{"compound": "Fe14ZnGa", "space_group": "Cmmm, orthorhombic", "method": "r2SCAN", "formation energy [eV/atom]": -0.02}